Simulation summary

With r²SCAN+U shifted to the HSE06 gap, we obtain for Cr(SO4)F (space group C2/c, no. 15) an onset of direct absorption at 1 per μm of 4.92 eV, a calculated onset above band gap of 0.21 eV, an onset of direct absorption at 10 per μm of 5.77 eV, a direct absorption at 589 nm of 0.00 per μm and an efficiency of an ideal solar cell 0.5 μm thick by direct absorption of 0.0 %. Calculations on GaC4N2H4I3 (space group P-1, no. 2) with r²SCAN+rVV10 shifted to the HSE06 gap yield an onset of direct absorption at 1 per μm of 3.32 eV, a calculated onset above band gap of 0.03 eV, an onset of direct absorption at 10 per μm of 4.84 eV, a direct absorption at 589 nm of 0.00 per μm and an efficiency of an ideal solar cell 0.5 μm thick by direct absorption of 2.1 %.